First-principles data

- PbSi5N8 (No. 166), ε_biax = +0.75% in the (0001) plane: SevenNet-l3i5 (machine-learned potential) energy relative to the unstrained cell 1.871 meV/atom, mean in-plane stress, positive in tension 4.046 GPa